A Ga atom (neighbours O at 1.80 and 1.83 Å; H at 1.90 Å; nearest metal Zn at 2.83 Å; 1.9 Å from the defect) with the most spin in its sphere at an O vacancy holding one H (charge 0; as H on metal; the missing O was bonded to 2 Ga and 1 Zn; nearest metals Ga at 2.1 Å, Ga at 2.5 Å, Zn at 2.7 Å, Ga at 3.4 Å and In at 3.4 Å) in amorphous InGaZnO4 of low density (5.24 g/cm³) was studied in LAK on r²SCAN geometries (remark: not checked against measurements; a learned potential made the glass; the isotropic part lacks core polarization; this form is never the stable one in HSE06), where its isotropic ⁶⁹Ga hyperfine coupling equals 3460 MHz, its principal ⁶⁹Ga hyperfine value (smallest in size) equals 3380 MHz, its principal ⁶⁹Ga hyperfine value (middle in size) equals 3384 MHz and its principal ⁶⁹Ga hyperfine value (largest in size) equals 3615 MHz. Within r2SCAN, a Ga atom (neighbours O at 1.88, 1.91, 1.91, 1.98 and 2.01 Å; nearest metal Zn at 2.83 Å; 4.62 Å from the defect) at an O vacancy (charge +1; the missing O was bonded to 3 Ga and 1 Zn; nearest metals Ga at 1.7 Å, Ga at 1.9 Å, Ga at 2.3 Å, Zn at 2.4 Å and Ga at 3.1 Å) in amorphous gallium zinc oxide with an atomic Ga:Zn ratio of 1:2 (remark: not checked against measurements; a learned potential made the glass; this method's Ga and In couplings were 30 to 70% too small in two measured radicals; the isotropic part lacks core polarization; this form is never the stable one in HSE06) is found to have an isotropic ⁶⁹Ga hyperfine coupling of 41.4 MHz, a principal ⁶⁹Ga hyperfine value (smallest in size) of 37.9 MHz, a principal ⁶⁹Ga hyperfine value (middle in size) of 39.0 MHz and a principal ⁶⁹Ga hyperfine value (largest in size) of 47.1 MHz. A Ga atom (neighbours O at 1.82, 1.87, 1.88 and 1.89 Å; nearest metal Ga at 2.89 Å; 6.57 Å from the defect) at an O vacancy holding one H (charge 0; as H on metal; the missing O was bonded to 1 In and 2 Ga; nearest metals Ga at 1.8 Å, Ga at 2.2 Å, In at 2.2 Å, Ga at 2.9 Å and Ga at 3.3 Å) in amorphous In-Ga oxide (In:Ga = 1:5) was studied in LAK on r²SCAN geometries (remark: not checked against measurements; a learned potential made the glass; it may ionize in a larger cell; the isotropic part lacks core polarization; this form is never the stable one in HSE06), where its isotropic ⁶⁹Ga hyperfine coupling equals 120 MHz, its principal ⁶⁹Ga hyperfine value (smallest in size) equals 117 MHz, its principal ⁶⁹Ga hyperfine value (middle in size) equals 117 MHz and its principal ⁶⁹Ga hyperfine value (largest in size) equals 126 MHz. Within r2SCAN, a Ga atom (neighbours O at 1.86, 1.87 and 1.89 Å; nearest metal Zn at 2.90 Å; 1.8 Å from the defect) with the most spin in its sphere at an O vacancy holding one H (charge 0; as H on metal; the missing O was bonded to 1 Ga and 2 Zn; nearest metals Zn at 1.7 Å, Ga at 1.8 Å, Zn at 2.1 Å, Zn at 3.1 Å and Zn at 3.2 Å) in amorphous multicomponent oxide with In, Ga and Zn cations in a mole ratio of 1:1:4 (remark: not checked against measurements; a learned potential made the glass; it may ionize in a larger cell; this method's Ga and In couplings were 30 to 70% too small in two measured radicals; the isotropic part lacks core polarization; this form is never the stable one in HSE06) is found to have an isotropic ⁶⁹Ga hyperfine coupling of 2702 MHz, a principal ⁶⁹Ga hyperfine value (smallest in size) of 2630 MHz, a principal ⁶⁹Ga hyperfine value (middle in size) of 2632 MHz and a principal ⁶⁹Ga hyperfine value (largest in size) of 2843 MHz. A Ga atom (neighbours O at 1.85, 1.89 and 1.92 Å; H at 1.56 Å; nearest metal In at 3.05 Å; 1.56 Å from the defect) at an O vacancy holding one H (charge 0; as H on metal; the missing O was bonded to 2 In and 1 Ga; nearest metals In at 2.1 Å, Ga at 2.2 Å, In at 2.4 Å, Zn at 3.8 Å and In at 3.9 Å) in amorphous In-Ga-Zn oxide (In:Ga:Zn = 10:1:1) was studied in HSE06 on r²SCAN geometries (remark: not checked against measurements; a learned potential made the glass; it may ionize in a larger cell; this method's Ga and In couplings were 30 to 70% too small in two measured radicals; the isotropic part lacks core polarization; this form is never the stable one in HSE06), where its isotropic ⁶⁹Ga hyperfine coupling equals 96.0 MHz, its principal ⁶⁹Ga hyperfine value (smallest in size) equals 90.0 MHz, its principal ⁶⁹Ga hyperfine value (middle in size) equals 91.0 MHz and its principal ⁶⁹Ga hyperfine value (largest in size) equals 109 MHz. Within r2SCAN, a Ga atom (neighbours O at 1.92, 1.92, 1.93, 1.94 and 2.02 Å; nearest metal Zn at 3.11 Å; 4.55 Å from the defect) at an O vacancy with one H 2.8 Å away (charge 0; as H on metal; the missing O was bonded to 1 In, 1 Ga and 2 Zn; the metals nearest to the vacant site are Ga at 2.0 Å, In at 2.0 Å, Zn at 2.2 Å, Zn at 2.5 Å and In at 3.6 Å) in amorphous multicomponent oxide with In, Ga and Zn cations in a mole ratio of 3:2:1 (remark: not checked against measurements; a learned potential made the glass; it may ionize in a larger cell; this method's Ga and In couplings were 30 to 70% too small in two measured radicals; the isotropic part lacks core polarization; this form is never the stable one in HSE06) is found to have an isotropic ⁶⁹Ga hyperfine coupling of 112 MHz, a principal ⁶⁹Ga hyperfine value (smallest in size) of 108 MHz, a principal ⁶⁹Ga hyperfine value (middle in size) of 108 MHz and a principal ⁶⁹Ga hyperfine value (largest in size) of 121 MHz. A Ga atom (neighbours O at 1.80, 1.86 and 1.87 Å; nearest metal Zn at 2.62 Å; 2.28 Å from the defect) with the most spin in its sphere at an O vacancy holding one H (charge 0; as H on metal; the missing O was bonded to 2 Ga and 2 Zn; nearest metals Zn at 2.0 Å, Zn at 2.1 Å, Ga at 2.1 Å, Ga at 2.3 Å and Zn at 3.1 Å) in amorphous multicomponent oxide with In, Ga and Zn cations in a mole ratio of 1:3:6 was studied in HSE06 on r²SCAN geometries (remark: not checked against measurements; a learned potential made the glass; this method's Ga and In couplings were 30 to 70% too small in two measured radicals; the isotropic part lacks core polarization; this form is never the stable one in HSE06), where its isotropic ⁶⁹Ga hyperfine coupling equals 1436 MHz, its principal ⁶⁹Ga hyperfine value (smallest in size) equals 1360 MHz, its principal ⁶⁹Ga hyperfine value (middle in size) equals 1365 MHz and its principal ⁶⁹Ga hyperfine value (largest in size) equals 1583 MHz. Within LAK on r²SCAN geometries, a Ga atom (neighbours O at 1.86, 1.92, 1.92, 1.94 and 2.03 Å; nearest metal Ga at 2.83 Å; 7.41 Å from the defect) at an O vacancy (charge +1; the missing O was bonded to 4 Ga; nearest metals Ga at 1.8 Å, Ga at 2.0 Å, Ga at 2.2 Å, Ga at 2.4 Å and Ga at 3.0 Å) in amorphous Ga-Zn oxide (Ga:Zn = 5:1) (remark: not checked against measurements; a learned potential made the glass; the isotropic part lacks core polarization; this form is never the stable one in HSE06) is found to have an isotropic ⁶⁹Ga hyperfine coupling of 62.6 MHz, a principal ⁶⁹Ga hyperfine value (smallest in size) of 60.5 MHz, a principal ⁶⁹Ga hyperfine value (middle in size) of 60.9 MHz and a principal ⁶⁹Ga hyperfine value (largest in size) of 66.5 MHz.